DFT results

Hydrogen at an interstitial site (H_i) in cubic BAs (space group F-43m) (net charge -1 per defect, number density 1 x 10^20/cm^3, scattering by free charge carriers excluded) was studied in r²SCAN + T-matrix and Boltzmann transport (remark: this method missed its lab check on dopants that give free carriers), where its mean phonon-defect scattering rate from the force-constant change alone (1.5 THz) equals 0.19 ns⁻¹, its mean phonon-defect scattering rate from the force-constant change alone (2 THz) equals 0.65 ns⁻¹, its mean phonon-defect scattering rate from the force-constant change alone (3 THz) equals 5.2 ns⁻¹, its mean phonon-defect scattering rate from the force-constant change alone (4 THz) equals 33 ns⁻¹, its mean phonon-defect scattering rate from the force-constant change alone (6 THz) equals 40 ns⁻¹ and its mean phonon-defect scattering rate from the force-constant change alone (8 THz) equals 31 ns⁻¹.